Calculated properties

[DFT-HSE06] orthorhombic Rb₂PdF₂Cl₂ (Cmmm, No. 65), neutral chlorine self-interstitial, 28-atom cell: calculated highest occupied to lowest unoccupied eigenvalue gap = 1.348 eV, total spin moment m_s of the cell = 1 μB, highest spin magnetic moment among all atomic sites = 0.290 μB